Computed values

According to CHGNet 0.3.0 (machine-learned potential), Pt has a bulk elastic modulus of 237 GPa. In the lab, Pt (Fm-3m) shows a bulk modulus of 282.7 GPa (fcc, 298 K, derived from single-crystal elastic constants). According to HSE06, RuNiAl2 intermetallic (P4/mmm) has a bulk elastic modulus of 192 GPa. According to PET-OMat-S (machine-learned potential), Ga4In4P5As3 (Pmm2) has a bulk elastic modulus of 60 GPa. According to rev-vdW-DF2, GeSSe (P2) (remark: doubtful: it relaxed to a cell whose proportions differ from the given one's by over 8%) has a bulk elastic modulus of 27 GPa. At the MACE-MPA-0 (machine-learned potential) level, AgInSeTe (R3m) shows a bulk elastic modulus of 41 GPa. At the r2SCAN level, strontium calcium yttrium telluride (SrCa2YTe4) (P2/m) shows a bulk elastic modulus of 44 GPa. At the PBEsol level, Al6As5Sb (P3m1) shows a bulk elastic modulus of 68 GPa. According to PET-OMat-S (machine-learned potential), Y4Ir3Au intermetallic (P4/mmm) has a bulk elastic modulus of 113 GPa. At the r2SCAN level, NbIr (P4/mmm) shows a bulk elastic modulus of 277 GPa. In experiments on it, the bulk modulus is 301 GPa (CuAu type). At the PBEsol level, Ba2CoAl intermetallic (R3m) shows a bulk elastic modulus of 17 GPa. According to PET-OMAD-S (machine-learned potential), Ba4As2S (Fd-3m) (lattice fixed to that of Ba4P2S) has a bulk elastic modulus of 34 GPa. At the SevenNet-l3i5 (machine-learned potential) level, CaMnPH (P63mc) (remark: not the ground state) shows a bulk elastic modulus of 40 GPa. At the MACE-MPA-0 (machine-learned potential) level, InNi5 (P-62m) shows a bulk elastic modulus of 153 GPa. At the HSE06 level, palladium silver fluoride (PdAgF4) (C2/m) shows a bulk elastic modulus of 50 GPa. According to PBEsol, indium gallium phosphide (In5Ga3P8) (C2/m) has a bulk elastic modulus of 89 GPa. According to MEAM (force field), Co5Ni7 (C2/m) has a bulk elastic modulus of 201 GPa. At the SevenNet-0 (machine-learned potential) level, La2Li2HfZrPt4 (C222) shows a bulk elastic modulus of 82 GPa. According to MACE-MPA-0 (machine-learned potential), Ga6N2P3As (P3m1) has a bulk elastic modulus of 79 GPa. According to PET-OMat-S (machine-learned potential), indium vanadium copper oxide (InV4Cu3O12) (Im-3) has a bulk elastic modulus of 202 GPa. According to HSE06, Mo7Ru intermetallic (Im-3m) (lattice fixed to that of V7Ru) has a bulk elastic modulus of 536 GPa. According to CHGNet 0.3.0 (machine-learned potential), iron aluminum oxide (FeAlO4) (I41md) has a bulk elastic modulus of 128 GPa. At the SevenNet-0 (machine-learned potential) level, Ti2Ta3Nb3 (Immm) shows a bulk elastic modulus of 160 GPa. At the PET-OMat-S (machine-learned potential) level, RuCo4NiTi2 intermetallic (R-3m) shows a bulk elastic modulus of 176 GPa. At the rev-vdW-DF2 level, InSbS (C2/m) shows a bulk elastic modulus of 18 GPa.